Computed values

- Gd1 S2(001) surface in P21/c, monoclinic, 7.8 Å film: HSE E_vac − E_CBM 3.94 eV
- Bi1 K1 Se1 Te1(11-20) surface in R3m, rhombohedral, 10.9 Å film: GGA-PBEsol E_vac − E_CBM 3.37 eV
- Ca1 Mg2 S3(11-20) surface in P-3m1, trigonal, 9.4 Å film: HSE E_vac − E_CBM 2.43 eV
- Ag2ZnIn2S5 in Cm, (010) surface, 7.9 Å film: HSE E_vac − E_CBM 4.21 eV
- Ba2Hf3O8 in C2/m, (110) surface, 11.4 Å film: r²SCAN E_vac − E_CBM 1.08 eV
- Ag2Al2SSe3 in C2, (100) surface, 5.4 Å film: r²SCAN E_vac − E_CBM 4.72 eV
- Cd1 Mg2 O3(010) surface in Cc, monoclinic, 15.1 Å film: r²SCAN E_vac − E_CBM 3.53 eV
- Mg2 Se1 Te1(11-20) surface in R-3m, rhombohedral, 6.0 Å film: r²SCAN E_vac − E_CBM 4.25 eV
- Mg1 Pb1 Se2(11-20) surface in R3m, rhombohedral, 6.0 Å film: HSE E_vac − E_CBM 3.10 eV
- SrCa5Se6 in C2/m, (010) surface, 18.9 Å film: r²SCAN+D3(BJ) E_vac − E_CBM 2.54 eV
- Si1 Sr2(110) surface in Pnma, orthorhombic, 8.6 Å film: HSE (remark: doubtful) E_vac − E_CBM 2.19 eV
- Ag2 La1 Li1 P2(10-10) surface in P-3m1, trigonal, 11.1 Å film: r²SCAN E_vac − E_CBM 4.42 eV
- Hf3 S2 Se1 Te3 in P31m, trigonal, atomically thin sheet, 1 layer: r²SCAN+rVV10 E_vac − E_CBM 4.68 eV
- Bi2 Ca1 F8, film, in (100) orientation,, about 8 Å thick (on the ordered crystal's own axes): r²SCAN E_vac − E_CBM 3.62 eV
- Bi3PS3 in P21/m, (010) surface, 10.2 Å film: mTASK E_vac − E_CBM 4.14 eV
- CaOCl, neutral Cl vacancy in a sheet, 24-atom cell: GGA-PBEsol (remark: doubtful) E_vac − E_CBM 5.59 eV
- Li2ThBr6 in P-31m, sheet, 1 layer: MVS E_vac − E_CBM 3.34 eV
- Pb3 S3 Se2 Sn2(110) surface in I4mm, tetragonal, 11.8 Å film: HSE E_vac − E_CBM 2.98 eV
- BaC2 in C2/c, (010) surface, 7.1 Å film: HSE (remark: doubtful: the cells may differ in a second way, such as a distortion that only some of them made, so their differences needn't come from the stated change) E_vac − E_CBM 1.62 eV
- Ca1 H1 I1, strontium at the calcium position in a sheet, 12.5% Sr: r²SCAN E_vac − E_CBM 2.48 eV
- Mg2CdZnTe4 in R3m, (11-20) surface, 11.2 Å film: mBEEF E_vac − E_CBM 3.53 eV
- Bi2 Sb4 Se1 Te8 in C2/m, monoclinic, atomically thin sheet, 2 layers: PBEsol+D3(BJ) E_vac − E_CBM 4.54 eV
- As2 Cs2 In2 O1(010) surface in C2/m, monoclinic, 10.8 Å film: r²SCAN+rVV10+SOC E_vac − E_CBM 2.80 eV
- Se1 Zn1(101) surface in P42/mnm, tetragonal, 10.4 Å film: r²SCAN+D3(BJ) E_vac − E_CBM 3.58 eV [observed: Se1 Zn1 (F-43m): electron affinity 4.09 eV (300 K)]
- Mo1 Se6 V1 W1, neutral molybdenum-on-selenium antisite defect (next to 2 Mo and 1 W) in a sheet, 27-atom cell: BEEF-vdW (remark: doubtful) E_vac − E_CBM 4.77 eV
- TlAt in Fm-3m, (001) surface, 14.0 Å film: r²SCAN+rVV10+SOC E_vac − E_CBM 3.35 eV
- Mo2 Se3 Te1, atomically thin sheet: HSE (remark: doubtful) E_vac − E_CBM 3.95 eV
- P1 S4 Sc1, lead at the scandium position in a sheet, 1 in 6: HSEsol E_vac − E_CBM 6.22 eV
- B1 Ba1 Bi1 O4(110) surface in C2/m, monoclinic, 9.5 Å film: HSE E_vac − E_CBM 2.25 eV
- Cd3 S4 Zn1(11-20) surface in R3m, rhombohedral, 10.1 Å film: BEEF-vdW E_vac − E_CBM 4.47 eV
- Pb5 Se2 Te3(11-20) surface in R-3m, rhombohedral, 6.7 Å film: HSE E_vac − E_CBM 4.14 eV
- Bi1 Sc1 Se3(010) surface in P21/m, monoclinic, 5.9 Å film: HSE E_vac − E_CBM 4.05 eV